At the GGA-PBEsol level, GeSiN2O (Cc) shows a lattice constant a of 9.145 Å, a lattice constant b of 5.649 Å, a lattice parameter c of 4.992 Å, a density of 3.728 g/cm³, a mean NN distance of 1.699 Å and an interaxial angle β in the conventional cell of 90.73 degrees.
At the r2SCAN+rVV10 level, In4Se3S (R3m) shows an E_f of -0.7 eV per atom.
According to rev-vdW-DF2, a sheet of GeSb2Se4 (R3m) (1 layer) (remark: doubtful) has an electron affinity (EA) of 5.8 eV.
At the GGA-PBEsol level, the (110) surface of NiCu (P4/nmm) (5.3 Å film) shows a mean NN distance of 2.430 Å, a slab thickness between the outermost nuclei of 3.534 Å and a separation of the closest pair of atoms of 2.386 Å.
According to AM05, RbMnTe2 (I-4m2) has a magnetic moment of 1.0 μ_B/atom.
According to GGA-PBEsol, Pt2NiCuAl5 (11-20) (P3m1) (6.1 Å thin film) has a work function Φ of 4.6 eV.
According to GGA-PBEsol, Sc3GaIn2N6 (Pm) (remark: doubtful) has a hole conductivity effective mass (directional harmonic mean) of 0.660 m0.
According to rSCAN, bismuth antimonide (11-20) (R3m) (8.9 Å thin film) has an ionization energy of 4.5 eV.
At the GGA-PBEsol level, the (0001) surface of Mn3Pt (P63/mmc) (7.9 Å film) (remark: doubtful) shows a work function Φ of 5.4 eV.
According to rigid-ion Morse (force field), ScZnAlO4 (R3m) has a bulk modulus B0 of 201 GPa.
According to GGA-PBEsol, a neutral Hf vacancy in HfGeO4 (Cmmm) (under -0.8% of biaxial strain in the (010) plane (on the ordered crystal's own axes), 24-atom cell, from the pure elements) has a defect formation enthalpy ΔHf of 15.4 eV.
At the HSE level, the (0001) surface of hexagonal WSi2 (P6222) (11.1 Å film) shows a work function Φ of 4.4 eV. Experimentally, WSi2 (I4/mmm) has a work function of 4.7 eV (300 K).
At the PET-OMat-S (machine-learned potential) level, Al incorporated on the Ge sublattice (AlGe) (site 3 of 9) in SnGe3 (P3m1) (site fraction 1/27) shows an energy of substitution of 0.1 eV.
At the GGA-PBEsol level, V6GaGe (Pm-3) shows a lattice constant a of 4.730 Å.
At the GGA-PBEsol level, Pb2HfTiO6 (P4mm) shows a theoretical bandgap energy of 2.5 eV.
According to GGA-PBE, bcc elemental iron (110) (11.8 Å thin film) has a mean density of states in a window of roughly ±0.2 eV centred on EF of 1.031 states/eV per atom, a spin polarisation in the vicinity of the Fermi level of 24.32 % and a maximum local spin moment of 2.496 μ_B.